DFT results

* C14 MgIr2: isotropic Eliashberg theory in PBEsol superconducting temperature by isotropic Eliashberg theory 1.7 K